At the GGA-PBEsol level, cubic TiO<sub>2</sub> (space group #225) (on the lattice of ZrO2) (remark: without LO-TO splitting) shows a top optical phonon of 445 cm-1. In the lab, unstrained TiO2 (rutile, P42/mnm) shows a highest zone-centre phonon of 826 cm⁻¹ (single crystal, B2g mode).